Calculated properties

| crystal | symmetry | system | theory | remark | result | observed |
|---|---|---|---|---|---|---|
| tetragonal ZnRb2GeTe4 | I-42m | - | PBEsol | - | Debye characteristic temperature from elastic data 141.4 K | - |
| trigonal MoTaSi4C6 | P3m1 | - | LAK | doubtful: it includes the strain energy of another functional's geometry | formation energy per atom 0.0 eV per atom | - |
| rhombohedral AlPdMo3Ti3 | R3 | - | HSE06 | - | calculated Eg 0.0 eV | - |
| Pd5PtAg2 | P2/m | - | PET-OMat-S (machine-learned potential) | - | volume per atom 16 Å3/atom | - |
| cubic In2NiPd | Fm-3m | - | HISS+SOC | - | calculated Eg 0.0 eV | - |
| hexagonal LuSH | P-6m2 | - | TM | - | volume per atom 14 Å3/atom | - |
| TaRu3 | I4/mmm | on the lattice of WRu3 | HSE06 | - | calculated Eg 0.0 eV | - |
| tetragonal InRh2Fe | P4/mmm | - | r2SCAN | without LO-TO splitting | highest phonon wavenumber at q = 0 (without LO–TO splitting) 248 cm-1 | - |
| Al3NAs2 | I-4m2 | at 12 GPa | HSEsol | - | calculated lowest direct band-gap energy E_dir 1.310 eV | - |
| orthorhombic Cu4CdCaO6 | Pmm2 | - | PBEsol+DMFT | - | largest long-lived d-shell local moment in the paramagnetic state 0.832 μ_B; max. instantaneous d moment 0.935 μ_B | - |
| Tl4H3F | I4/mmm | on the lattice of K4H3F | PBEsol | - | lowest zone-centre optic mode frequency (negative when imaginary) -703.7 cm-1 | - |
| tetragonal CaTl2F4 | I4/mmm | - | HSE06 | - | formation energy per atom -2.7 eV per atom | - |
| trigonal MoTi4S5Se5 | P3m1 | - | rVV10 | - | DOS near EF (about ±0.4 eV) 0.432 states/eV per atom; isotropic shear modulus μ (Hill approximation) 26.46 GPa; polycrystalline Young's modulus (Hill) 65.52 GPa; elastic tensor component C11 123.9 GPa; elastic tensor component C12 27.28 GPa; elastic tensor component C13 16.02 GPa | - |
| monoclinic AlGaS3 | Cc | - | LDA+SOC | - | CBM effective mass 0.30 m0 | - |
| monoclinic MoZr5 | C2/m | -1.2% isotropic strain within the (001) plane | HSE06 | - | calculated Eg 0.0 eV | - |
| orthorhombic Ru5Ta | Cmmm | - | optB88-vdW | - | DOS near EF (about ±0.2 eV) 1.014 states/eV per atom | - |
| hexagonal ZnMgO2 | P-6m2 | +1% isotropic strain within the (10-10) plane | r2SCAN | - | E(ε) − E(0) 1.116 meV atom⁻¹; half-trace of the in-plane stress tensor (compression negative) 1.630 GPa | - |
| cubic Fe5Ti | F-43m | 5 GPa | PBEsol | - | DOS near EF (about ±0.2 eV) 1.128 states/eV per atom; degree of spin polarisation around EF -28.62 %; largest single-site spin moment (m_max) 2.782 μ_B | - |
| rhombohedral ZnHg2MgSe4 | R3m | - | PET-OMAD-S (machine-learned potential) | - | elastic tensor component C44 13.36 GPa; ν_VRH 0.363; longitudinal sound speed in the polycrystalline material 3.362 km s⁻¹; S-wave velocity of the polycrystalline material 1.560 km s⁻¹; Debye characteristic temperature from elastic data 175.6 K | - |
| cubic Cu3AsSe4 | P-43m | 1 GPa | HSE06 | - | calculated Eg 0.0 eV | Cu3AsSe4 (I-42m) at ambient pressure: band gap 0.88 eV (298 K) |
| orthorhombic Sn2PtCdO6 | Cmmm | -0.75% strain applied along the [001] axis | r2SCAN | - | maximum distance from O to its first-shell neighbors 2.345 Å; average Poisson strain 0.183 % | - |
| Ta2CrIr | P4/mmm | - | HISS | - | DOS near EF (about ±0.2 eV) 0.459 states/eV per atom; average Fermi velocity 4.473 10⁵ m/s | - |
| orthorhombic PtSrH4 | Immm | - | r2SCAN | - | CBM effective mass 0.30 m0 | - |
| stannite SnZnAg2S4 | - | - | LDA | - | lowest zone-centre optic mode frequency (negative when imaginary) 46.63 cm-1 | - |